First-principles data

IrRh2Co3 (Cm), strained +6.75% in shear between [010] and [001] | PBEsol | magnetization M: 0.9 μB/atom
SnSi11 (P-4m2) | GFN1-xTB (tight binding) | C33: 124.9 GPa | C44: 48.39 GPa | Poisson's ratio (Voigt–Reuss–Hill average): 0.284 | Vickers hardness (empirical model): 6.233 GPa | longitudinal sound speed in the polycrystalline material: 7.243 km/s | shear sound speed (polycrystalline): 3.978 km/s
Ti4GeSi7 (C2), uniaxial strain ε = -3.6% along [010] | PET-MAD-S 1.6 (machine-learned potential) | volume per atom: 14 Å³ per atom
Ru3Ni (P-6m2), under biaxial strain of +3% in the (0001) plane | PBE | volume per atom: 14 Å³ per atom
Mg3ZnO4 (Pm-3m) | PBEsol (remark: doubtful) | direction-averaged hole mass m_h (harmonic mean): 0.721 mₑ
AgNiHfO4 (Imma) | PBE+U | largest atomic spin magnetic moment: 1.690 Bohr magnetons
RhCo2 (P-3m1), under biaxial strain of +1% in the (0001) plane | PBEsol | unit cell dimension a: 2.595 Å | lattice constant c: 12.14 Å | ρ: 10.36 g/cm3 | average nearest-neighbor distance: 2.463 Å | smallest first-neighbour distance of cobalt: 2.417 Å | longest Co bond length in the first coordination shell: 2.595 Å
HfZrS4 (P-1) | r2SCAN+D3(BJ) | ΔE_f: -1.9 eV per atom